Within ωB97M-V//ωB97X-D3(BJ), gaseous Bi(OH)3 (name: trihydroxobismuth) is found to have an O(2p) character of the hole left by vertical ionisation of 74 %, a Bi(6p) character of the hole left by vertical ionisation of 12 %, a Bi(6s) character of the hole left by vertical ionisation of 11 % and a root-mean-square (RMS) radius of the orbital from which the electron is removed in vertical ionization of 2.0 angstrom.
O on C's site in C (space group Fd-3m) (charge -1, spin 1/2, about Cs symmetry, nucleus: C with 4 C at 1.49 to 1.55 Å, 1.49 Å from the atom with the most spin) was studied in PBEsol on HSE06 geometries, where its ¹³C Fermi contact term a equals -9.31 MHz, its dipolar ¹³C hyperfine coupling constant T (A∥ = a_iso + 2T) equals 1.05 MHz and its atomic spin population (Voronoi partitioning) equals 0.002 electrons.
A Br atom (bonded to Hf, and to 2 Mo of the surface; one of 2 alike) of intact adsorbed HfBr4 on Mo(110)-(2×1) with 0.5 ML of O in threefold hollow sites (at a coverage of 0.89/nm²) was studied in r2SCAN ΔSCF on r2SCAN+rVV10 geometries (remark: not checked against measurements; partly dissociated, with a bond stretched by over 18%), where its chemical shift of the bromine 3d5/2 binding energy relative to bromine bonded to hafnium in HfBr4 vapour, corrected by adding the work function of the adsorbate-free surface equals -2.13 eV, its Br 3d5/2 XPS shift due to initial-state effects, relative to Hf-bound Br in HfBr4 vapor, after adding the work function of the surface without adsorbate equals 0.38 eV and its core-hole screening part of the Br 3d5/2 CLS relative to Br bonded to Hf in an isolated HfBr4 molecule, with the pre-adsorption surface work function added to the binding energy equals -2.51 eV.
Within r2SCAN+rVV10, a full inhibitor layer of pyrrole (bound by pyrrole → C4H4N* + ½ H2) on clean TiN(100) (1.78 nm² surface unit cell, packing density 3.9 molecules/nm²) is found to have a widest opening diameter with the most weakly bound molecule removed of 3.9 angstrom, a fraction of surface area covered by the molecules' vdW spheres of 0.86, a diameter of the largest gap in the layer of 1.8 angstrom and a mean vertical distance from the surface to the molecules' topmost atoms of 4.4 angstrom.